When the gas-phase ion-pair process e⁻ + SnH(OH)3 → SnH(OH)2⁺ + OH⁻ + e⁻ is calculated with PBE0-D3(BJ)//ωB97X-D3(BJ) (remark: not checked against measurements), the thermodynamic energy threshold E_thr at 0 K is 9.84 eV.
When an isolated pair of neutral K and Cd atoms (lowest electronic state found, relative to the separate atoms) is calculated with scalar-relativistic CCSD(T) (remark: not checked against measurements), the interatomic potential energy U(r) at r = 0.7 Å is 560.2 eV, the interatomic potential energy U(r) at r = 0.8 Å is 335.8 eV, the interatomic potential energy U(r) at r = 0.9 Å is 211.0 eV, the interatomic potential energy U(r) at r = 1 Å is 138.5 eV, the interatomic potential energy U(r) at r = 1.1 Å is 93.73 eV and the interatomic potential energy U(r) at r = 1.2 Å is 64.58 eV.
When the reaction NH3(g) + H* → NH2* + H2(g) (exchange with a surface group; the two bonds swap partners) at a surface Si atom at a step's edge on bilayer-stepped 4H-SiC(000-1):H surface (in-plane supercell area 2.62 nm²) is calculated with r2SCAN+rVV10, the interatomic distance of the newly created N-Si bond in the reaction product is 1.72 Å.
We ran ωB97M-V with measured sublimation enthalpies and rev-vdW-DF2's formation energy of the solid on the reaction 3 AlH3(N(CH3)3)(g) + Ni(CO)4(g) → NiAl3(s) + 3 N(CH3)3(g) + 4 CO(g) + 9/2 H2(g) (remark: this method missed its lab check) and found that its ΔH_r at 298 K is -0.38 eV.
We ran r2SCAN+rVV10 on the reaction Si-Si + H2O → Si-OH + H-Si of one molecule with one Si-Si bond in Si-rich hydrogenated amorphous silicon nitride (a-SiN:H, 13 at.% H, Si52N56H16 supercell) (at one 2.5 Å bond picked as typical, with the attacked Si bonded to 3 N and 1 Si, and the leaving Si to 3 N and 1 Si at angles of 81°, 109° and 133° to the bond, in the product) (remark: the glass is a bond-switching model; the attacked bond doesn't fully break) and found that its net atomic charge on the attacked Si (Bader) is 3.06 e, its Bader effective charge of the departing Si atom is 2.97 e, its net Bader charge on the reacting molecule's O is -1.49 e and its transferred-H Bader charge is -0.72 e.
When the reaction COH* → OH* + C* on NiSi(111) is calculated with non-spin-polarized r2SCAN+rVV10//rev-vdW-DF2 in VASP (remark: the same calculation in rev-vdW-DF2 missed its lab check; these minima needn't be the lowest), the E_a (forward, from the last local minimum before the TS) is 0.168 eV and the E_a,rev from the local minimum directly following the TS is 1.315 eV.
We ran r2SCAN on r2SCAN+rVV10 geometries on the reaction Si-C + NH3 → Si-NH2 + H-C of one molecule with one Si-C bond in amorphous SiBCN with 8% H (modelled as Si28B24N54C8H10) (at one 1.82 Å bond picked as typical, with the attacked Si bonded to 3 N and 1 C, and the leaving C to 2 B and 2 Si at angles of 104°, 111° and 119° to the bond) (remark: not checked against measurements; the glass is a bond-switching model; other bonds change too; this glass's gap and easiest reactions may be those of defects) and found that its encounter complex energy relative to the infinitely separated molecule and glass is 8.63 eV.
We ran PBEsol on HSE06+D3(BJ) geometries on the model's 3 Sn atoms bonded to four O and one Al in the SnO in a stack of amorphous Al2O3 film on SnO(001) (remark: atoms' shifts narrowly missed their lab check; one small model of the interface) and found that its mean initial-state Sn 3d binding energy shift relative to the average in the SnO interior is 0.06 eV, its lowest initial-state contribution to the tin 3d chemical shift from the mean peak position inside the SnO is -0.20 eV and its maximum initial-state Sn 3d binding energy shift relative to the average line inside the SnO is 0.45 eV.
When the aqueous GeH(SiH3)(OH)-SiH3 + F⁻ reaction (Ge–Si cleavage, SiGe cluster model) (direct reaction in 1 M etchant without forming an adduct, 3 extra explicit solvent waters) is calculated with ωB97M-V/C-PCM//B3LYP-D4 (remark: this method missed its lab check), the relative Gibbs energy of the pre-reactive complex (25 °C, separated reactants as zero) is 24.9 kJ/mol, the ΔG(INT) relative to isolated reactants (bond cleaved, new group on central atom, T = 25 °C) is 126.5 kJ/mol, the ΔG(separated reactants → TS2) at 25 °C (H transfer) is 129.6 kJ/mol and the Gibbs free energy of the product complex relative to the separated reactants at 25 °C is 15.1 kJ/mol.
When the reaction Hf(NMe2)4 → Hf(NMe2)3* + NMe2* (dissociative adsorption) on bare AlN(10-10) (0.93 nm² cell) is calculated with transition-state theory on ωB97M-V//r2SCAN+rVV10 (remark: r2SCAN+rVV10 missed its lab check on barriers; a barrierless path may exist; a higher saddle may lie on the way; a lower path may exist; crowded by its periodic images; the saddle covers only a later part of the step), the log₁₀ of the first-order rate constant for crossing the barrier from the start of the path, in s⁻¹, at 100 °C is 8.8, the log₁₀ of the first-order rate constant for crossing the barrier from the start of the path, in s⁻¹, at 200 °C is 9.7, the log₁₀ of the first-order rate constant for crossing the barrier from the start of the path, in s⁻¹, at 300 °C is 10.3 and the log₁₀ of the first-order rate constant for crossing the barrier from the start of the path, in s⁻¹, at 400 °C is 10.7.
We ran r2SCAN+rVV10 on the etch step (*N)2SiF2 + H2O(g) → (*N)SiF2(OH) + *NH (H2O breaking the Si-N back bond; once the site has reacted with 1 HF) on amorphous Si3N4 with 4.3 NH2 and 4.3 NH per nm² (at the Si that starts bonded to F at 1.59, F at 1.60, N at 1.72 and N at 1.73 Å, whose 1.72 Å bond breaks, 1.16 nm² cell) (remark: one patch of a glass that a learned potential made; one site of one small amorphous model; the surface is metastable, as it has a lower form) and found that its energy of the highest occupied state of the initial slab, referenced to vacuum is -5.00 eV and its slab LUMO energy vs. vacuum before the reaction step is -1.09 eV.
When Pca21-phase Hf0.5Zr0.5O2 doped with 3.12% Al and 3.12% Y (cation-site basis) and containing 1.56% compensating O vacancies (O-site basis) (σ = 0, single SQS configuration, Hf15Zr15AlYO63) is calculated with PBEsol (remark: not checked against measurements), the computed bandgap (counting any defect levels) is 3.7 eV.
We ran rev-vdW-DF2//r2SCAN+rVV10 on the etch step (*NH)(*O)2SiF + HF(g) → (*O)2SiF2···*NH2 (HF adding across the Si-N back bond; NH in place of one of the site's O neighbours) on hydroxylated α-cristobalite SiO2(101) surface with a single-silanol density of 4.9 OH/nm² (1.63 nm² slab cell) (remark: r2SCAN+rVV10 missed its lab check on barriers) and found that its activation barrier relative to the adsorbed state is 0.98 eV, its transition state energy with respect to the separated reactants is 0.53 eV and its reverse barrier is 0.89 eV.
We ran r2SCAN-D4//ωB97X-D3(BJ) on the gas-phase dissociative ionization e⁻ + Si(CH2Ph)F3 → SiF3⁺ + CH2Ph + 2 e⁻ (remark: not checked against measurements) and found that its thermodynamic energy threshold E_thr at 0 K is 12.65 eV.
We ran r2SCAN on the 30° Shockley partial in AlSb in F-43m (Burgers vector 1/6⟨112⟩, line along ⟨110⟩, glide plane (111), core structure: glide set, with its core atoms paired along the line, dipole array with cores 21 Å apart) (remark: not checked against measurements) and found that its min. bond angle (Sb core) is 92 deg, its upper limit of the bond-angle range at the Sb core is 124 deg, its min. ΔV_Voronoi/V_bulk, Sb core is -4.6 % and its upper limit of the per-atom Voronoi volume change with respect to the perfect crystal, Sb core is 8.3 %.
We ran DD-r2SCAN on a chlorine–oxygen defect pair (Cl_O–O_i) in m-ZrO2 (minimum-energy configuration at every charge state) (remark: not checked against measurements) and found that its (+/-) CTL above the VBM is 2.45 eV, its pressure coefficient of the energy separation from the VBM up to the (+1/-1) level is 15 meV/GPa and its d[E_C − ε(+1/-1)]/dP is -13 meV/GPa.